DFT results

## tetragonal N4 Ta1 Zr4 (space group I4/m)
r²SCAN results
density: 8.570 g/cm³
mean distance to the nearest neighbour: 2.218 Å
lattice constant a: 7.090 Å
lattice constant c: 4.639 Å
mean distance from the Ta site to its 4 nearest neighbours: 2.209 Å

## trigonal Na1 Rb2 Se9 Ta3 (space group P-3m1)
r²SCAN results
density: 6.080 g/cm³
mean distance to the nearest neighbour: 2.753 Å
lattice constant a: 7.196 Å
lattice constant c: 8.815 Å
mean distance from the Se site to its 2 nearest neighbours: 2.544 Å